Within r2SCAN with HSE06 band edges + a polaron self-interaction correction, F_O in ferroelectric LiTaO3 (No. 161) (in the growth that favours it most, with chemical potentials relative to the elements of -4.59 eV for F and -4.2 eV for O) (remark: not checked against measurements) is found to have a defect formation energy of the 0 charge state for EF at the valence band edge of 1.10 eV. Mo_i in 4H-SiC (in the growth that favours it most, with chemical potentials relative to the elements of -0.3 eV for Mo) was studied in r2SCAN with HSE06 band edges (remark: a lower state may be missing; not checked against measurements), where its defect formation energy of the +2 charge state for EF at the valence band edge equals 6.00 eV, its defect formation energy of the +1 charge state for EF at the valence band edge equals 7.04 eV, its defect formation energy of the 0 charge state for EF at the valence band edge equals 9.02 eV and its formation energy (EF = Eg/2) equals 8.61 eV. Within HSE06, Co_i in t-ZrO2 (with the pure elements as reservoirs) (remark: a lower state may be missing; a hybrid suits this metal reservoir poorly; not checked against measurements) is found to have a defect formation energy of the +1 charge state for EF at the valence band edge of -1.30 eV, a defect formation energy of the 0 charge state for EF at the valence band edge of 4.04 eV and a defect formation energy of the -1 charge state for EF at the valence band edge of 9.40 eV. N_i in GeSi3 (No. 115) (an ordered alloy, in the growth that favours it most, with chemical potentials relative to the elements of -2.23 eV for N) was studied in r2SCAN with HSE06 band edges (remark: a lower state may be missing; not checked against measurements), where its defect formation energy of the +1 charge state for EF at the valence band edge equals 3.25 eV, its defect formation energy of the 0 charge state for EF at the valence band edge equals 3.37 eV, its defect formation energy of the -1 charge state for EF at the valence band edge equals 4.10 eV and its formation energy (EF = Eg/2) equals 3.37 eV. O on N's site in Si2CN4 (Aea2) (on the 8b site with 1 C neighbours at a mean 1.21 Å, with chemical potentials relative to the elements of -3.17 eV for O and 0 eV for N) was studied in r2SCAN with HSE06 band edges (remark: the host itself is unstable; the chemical potentials are unsure; not checked against measurements), where its defect formation energy of the +1 charge state for EF at the valence band edge equals 0.20 eV, its defect formation energy of the 0 charge state for EF at the valence band edge equals 2.88 eV, its defect formation energy of the -1 charge state for EF at the valence band edge equals 6.29 eV and its formation energy (EF = Eg/2) equals 2.88 eV. Br on O's site in MgO (Fm-3m) (in the growth that favours it most, with chemical potentials relative to the elements of -2.57 eV for Br and -5.95 eV for O) was studied in r2SCAN with HSE06 band edges + a hydrogenic model with r2SCAN's band mass (remark: not converged with the cell's size; not checked against measurements), where its defect formation energy of the 0 charge state for EF at the valence band edge equals 6.89 eV. Bi_Ge in Ge (in the growth that favours it most, with chemical potentials relative to the elements of 0 eV for Bi and 0 eV for Ge) was studied in r2SCAN with HSE06 band edges + a hydrogenic model with r2SCAN's band mass (remark: an unsure finite-size correction; not checked against measurements), where its defect formation energy of the 0 charge state for EF at the valence band edge equals 1.65 eV. Pd_Ga in GaAs (in the growth that favours it most, with chemical potentials relative to the elements of -0.62 eV for Pd and -0.7 eV for Ga) was studied in r2SCAN with HSE06 band edges (remark: a lower state may be missing; not checked against measurements), where its defect formation energy of the 0 charge state for EF at the valence band edge equals 1.69 eV, its defect formation energy of the -1 charge state for EF at the valence band edge equals 2.40 eV and its formation energy (EF = Eg/2) equals 1.69 eV. Ge on Ga's site in CuAu-ordered GaAlAs2 (P-4m2) (an ordered alloy, in the growth that favours it most, with chemical potentials relative to the elements of 0 eV for Ge and -0.79 eV for Ga) was studied in r2SCAN with HSE06 band edges (remark: not checked against measurements), where its defect formation energy of the +1 charge state for EF at the valence band edge equals -0.52 eV, its defect formation energy of the -1 charge state for EF at the valence band edge equals 2.94 eV and its formation energy (EF = Eg/2) equals 0.41 eV. Within r2SCAN with HSE06 band edges, Mo_i in GaAl7N8 (No. 8) (an ordered alloy, in the growth that favours it most, with chemical potentials relative to the elements of -0.16 eV for Mo) (remark: a lower state may be missing; the guest may have taken a host atom's site; an unsure finite-size correction; not checked against measurements) is found to have a defect formation energy of the +5 charge state for EF at the valence band edge of 0.23 eV. Within r2SCAN with HSE06 band edges, O on N's site in β-Si3N4 (P63/m) (on the 2c site with 3 Si neighbours at a mean 1.73 Å, in the growth that favours it most, with chemical potentials relative to the elements of -4.66 eV for O and -2.23 eV for N) (remark: not checked against measurements) is found to have a defect formation energy of the +1 charge state for EF at the valence band edge of -1.46 eV, a defect formation energy of the 0 charge state for EF at the valence band edge of 2.67 eV, a defect formation energy of the -1 charge state for EF at the valence band edge of 6.54 eV and a formation energy (EF = Eg/2) of 1.43 eV. Cd on Si's site in Si2ON2 (Cmc21) (with the pure elements as reservoirs) was studied in HSE06 (remark: not checked against measurements), where its defect formation energy of the -4 charge state for EF at the valence band edge equals 25.35 eV. Cl_i in wurtzite CdSe (No. 186) (in the growth that favours it most, with chemical potentials relative to the elements of -1.42 eV for Cl) was studied in r2SCAN+rVV10 with HSE06 band edges (remark: a lower state may be missing; the guest may have taken a host atom's site; not checked against measurements), where its defect formation energy of the +1 charge state for EF at the valence band edge equals 0.94 eV and its formation energy (EF = Eg/2) equals 1.73 eV. Within r2SCAN with HSE06 band edges, Ru_Y in YAG (Y3Al5O12) (in the growth that favours it most, with chemical potentials relative to the elements of 0 eV for Ru and -7.39 eV for Y) (remark: an unsure finite-size correction; not checked against measurements) is found to have a defect formation energy of the +3 charge state for EF at the valence band edge of -2.02 eV and a defect formation energy of the -3 charge state for EF at the valence band edge of 17.43 eV. Cu_i in 2H-MoTe2 (No. 194) (in the growth that favours it most, with chemical potentials relative to the elements of 0 eV for Cu) was studied in r2SCAN+rVV10 with HSE06 band edges (remark: a lower state may be missing; not checked against measurements), where its defect formation energy of the +1 charge state for EF at the valence band edge equals 0.35 eV, its defect formation energy of the -1 charge state for EF at the valence band edge equals 2.86 eV and its formation energy (EF = Eg/2) equals 0.94 eV. Within r2SCAN with HSE06 band edges, Pd_i in cassiterite (SnO2) (in the growth that favours it most, with chemical potentials relative to the elements of 0 eV for Pd) (remark: a lower state may be missing; an unsure finite-size correction; not checked against measurements) is found to have a defect formation energy of the +4 charge state for EF at the valence band edge of -2.49 eV and a defect formation energy of the +3 charge state for EF at the valence band edge of -1.78 eV. Ru on Y's site in YAl3N4 (Cm) (an ordered alloy, with the pure elements as reservoirs) was studied in HSE06 (remark: a hybrid suits this metal reservoir poorly; not checked against measurements), where its defect formation energy of the -1 charge state for EF at the valence band edge equals 7.31 eV and its defect formation energy of the -2 charge state for EF at the valence band edge equals 10.84 eV. Within r2SCAN with HSE06 band edges, Zn_Cu in cuprite (Cu2O) (in the growth that favours it most, with chemical potentials relative to the elements of -1.71 eV for Zn and 0 eV for Cu) (remark: not checked against measurements) is found to have a defect formation energy of the +1 charge state for EF at the valence band edge of 0.66 eV, a defect formation energy of the 0 charge state for EF at the valence band edge of 1.97 eV and a formation energy (EF = Eg/2) of 1.68 eV. Within r2SCAN+rVV10 with HSE06 band edges, B_i in GaSb (in the growth that favours it most, with chemical potentials relative to the elements of 0 eV for B) (remark: an unsure finite-size correction; a lower state may be missing; not checked against measurements) is found to have a defect formation energy of the -1 charge state for EF at the valence band edge of 4.35 eV. Within r2SCAN with HSE06 band edges, Zn_i in wurtzite BeO (in the growth that favours it most, with chemical potentials relative to the elements of 0 eV for Zn) (remark: a lower state may be missing; an unsure finite-size correction; not checked against measurements) is found to have a defect formation energy of the -3 charge state for EF at the valence band edge of 36.67 eV and a defect formation energy of the -4 charge state for EF at the valence band edge of 45.78 eV. Within r2SCAN with HSE06 band edges, interstitial Co in beta-Ga2O3 (C2/m) (in the growth that favours it most, with chemical potentials relative to the elements of 0 eV for Co) (remark: a lower state may be missing; an unsure finite-size correction; not checked against measurements) is found to have a defect formation energy of the +4 charge state for EF at the valence band edge of -4.92 eV and a defect formation energy of the +3 charge state for EF at the valence band edge of -4.11 eV. Within r2SCAN+rVV10 with HSE06 band edges, Sn_S in CdI2-type HfS2 (in the growth that favours it most, with chemical potentials relative to the elements of 0 eV for Sn and -1.85 eV for S) (remark: not checked against measurements) is found to have a defect formation energy of the +3 charge state for EF at the valence band edge of -1.11 eV. Within r2SCAN+rVV10 with HSE06 band edges, interstitial F in zinc-blende InSb (F-43m) (in the growth that favours it most, with chemical potentials relative to the elements of -3.65 eV for F) (remark: an unsure finite-size correction; a lower state may be missing; not checked against measurements) is found to have a defect formation energy of the +1 charge state for EF at the valence band edge of 1.20 eV, a defect formation energy of the -1 charge state for EF at the valence band edge of 1.20 eV and a formation energy (EF = Eg/2) of 1.02 eV. Ga_Ca in alpha-CaF2 (in the growth that favours it most, with chemical potentials relative to the elements of 0 eV for Ga and -4.95 eV for Ca) was studied in r2SCAN with HSE06 band edges (remark: not checked against measurements), where its defect formation energy of the +1 charge state for EF at the valence band edge equals -4.11 eV, its defect formation energy of the 0 charge state for EF at the valence band edge equals 1.98 eV, its defect formation energy of the -1 charge state for EF at the valence band edge equals 7.38 eV, its defect formation energy of the -2 charge state for EF at the valence band edge equals 16.88 eV and its formation energy (EF = Eg/2) equals 0.61 eV.